{"formula": "tetragonal InSc6YN8", "sg": "No. 123", "case": "neutral vacancy on the Sc sublattice (site 3 of 3), cell size N_atoms = 32", "xc": "HSE06", "calculated energy separation between the highest filled and lowest empty states [eV]": 0.000, "highest spin moment of any atom [μ_B]": 0.302}
{"formula": "orthorhombic Al3Ga3InSb7", "sg": "No. 44", "case": "neutral vacancy on the Ga sublattice (site 1 of 3), cell size N_atoms = 28", "xc": "HSE06", "calculated energy separation between the highest filled and lowest empty states [eV]": 0.000}